First-principles data

[GGA-PBEsol] Y2Pt6Al, thin film exposing the (001) face, ~12 Å thick, indexed on the ordered crystal's axes, outermost Pt replaced by Pd: mean NN distance = 2.555 Å, height difference Δz between the highest and lowest atoms = 9.626 Å, distance from a substituted site to the nearest host atom in the film = 2.433 Å
[GGA-PBEsol] Ge10Si5C (Pm, No. 6), neutral Ge vacancy defect (site 6 of 10), 64 atoms per supercell: electronic DOS in a window of about ±0.4 eV centered on the Fermi energy = 0.151 states/eV per atom
[HSE06+D3(BJ)] HfSnTe4 (Cmc2_1, No. 36), neutral Sn vacancy defect, 36-atom simulation cell, with respect to the elemental phases (remark: doubtful: it includes the strain energy of another functional's geometry): E_form = 2.60 eV
[GGA-PBEsol] BaRuO4F (C2/m): largest local spin magnetic moment μ_spin = 0.404 Bohr magnetons
[optPBE-vdW] (001) ordered InP0.2As0.8 surface (I4/mmm, No. 139), 14.0 Å thick film: electron work function = 4.74 eV
[GGA-PBEsol] Zr3Ta2Ti3Si8 (Pm, No. 6), neutral Ta vacancy defect (site 2 of 2), 32 atoms per supercell: electronic DOS in a window of about ±0.4 eV centered on the Fermi energy = 0.417 states/eV per atom
[r²SCAN] Au2InSn2Sb (R3m, No. 160), neutral Sb vacancy defect, 24-atom simulation cell, with respect to the elemental phases: E_form = 0.12 eV
[HSE] Sc5Si2Sb (Fmmm, No. 69): electronic DOS in a window of about ±0.4 eV centered on the Fermi energy = 0.848 states/eV per atom
[GGA-PBEsol] RbK3Au2Sb2 (Pm, No. 6), neutral Sb vacancy defect (10-fold site), 32 atoms per supercell: average outward breathing displacement of the defect's nearest neighbours = -0.104 Å, largest displacement magnitude among host-lattice atoms = 0.292 Å
[r2SCAN+rVV10] Sc4Co2Cu (R-3m, No. 166): volume = 17.1 A^3/atom
[HISS] PbO (P6_3mc, No. 186), 2D form, 2-layer stack: me* = 0.57 m_e
[HISS+SOC] IrRhIn2 (Fm-3m), (110) surface, 4.5 Å film (remark: doubtful): electronic DOS in a window of about ±0.2 eV centered on the Fermi energy = 0.509 states/eV per atom
[r²SCAN] (11-20) AuSn2Sb surface (R-3m, No. 166), 8.4 Å thick film: electronic DOS in a window of about ±0.2 eV centered on the Fermi energy = 0.426 states/eV per atom
[HSE] K2Cd2STe2 (C2/m, No. 12): theoretical largest energy gap near the Fermi level = 2.330 eV, theoretical energy gap between occupied and unoccupied states = 2.330 eV
[HSEsol] (110) Mg3La4Y surface (P4/mmm, No. 123), 8.2 Å thick film: electronic DOS in a window of about ±0.2 eV centered on the Fermi energy = 0.992 states/eV per atom
[BEEF-vdW] ordered In0.6Al0.4As (C2/m, No. 12), neutral In vacancy defect (site 2 of 2), 30-atom simulation cell, with respect to the elemental phases (remark: doubtful: it includes the strain energy of another functional's geometry): E_form = 1.01 eV
[HSE] V8Ni (I4/mmm, No. 139): theoretical band gap Eg = 0.00 eV
[mBEEF] (0001) Pd3AuSb8 surface (R-3, No. 148), 11.3 Å thick film: electron work function = 4.60 eV
[LDA] (110) NbWGe4 surface (C2/m, No. 12), 6.2 Å thick film: electronic DOS in a window of about ±0.2 eV centered on the Fermi energy = 0.631 states/eV per atom
[GGA-PBEsol] Pb3Sn3SeTe5 (P2/m, No. 10): ΔHf = -0.35 eV atom⁻¹
[r2SCAN+D3(BJ)-ATM] SrSeO3 (Pnma), (100) surface, 18.7 Å film: surface energy γ = 0.45 J/m2
[rev-vdW-DF2] Hf4SiC2 (P21/m), Ge substituting for C, 1 in 8: electronic DOS in a window of about ±0.4 eV centered on the Fermi energy = 0.426 states/eV per atom
[rSCAN] (010) Li2S surface (Pnma, No. 62), 3.8 Å thick film (remark: doubtful: it includes the strain energy of another functional's geometry): surface energy γ = 0.49 J/m2
[r²SCAN] Ca3InNSb2 (Immm, No. 71), neutral In vacancy defect, 35-atom simulation cell, with respect to the elemental phases: E_form = 2.14 eV